Na2GeS3 (P21/c) | r2SCAN meta-GGA | mean atomic volume: 23.4 Å³/atom
orthorhombic MgZr2O5 (Cmcm) | r2SCAN meta-GGA | lattice thermal conductivity along the most conductive direction at 300 K (BTE, r2SCAN): 10.25 W/m·K
Ba3CoNb2O9 (P-3m1), (01-12) surface | r2SCAN meta-GGA | γ_surf: 0.92 J/m2
cubic Ba2SrUO6 (Fm-3m) | r2SCAN meta-GGA | mass density: 6.53 g/cc | formation energy with respect to competing phases: 74 meV per atom | E_coh per atom: 6.11 eV atom⁻¹